Calculated properties

1. the gas-phase dissociative electron attachment e⁻ + AlMe2(OMe) → AlMe2⁻ + OCH3: CCSD(T)//ωB97X-D3(BJ) (remark: not checked against measurements) thermochemical threshold energy at 0 K 4.11 eV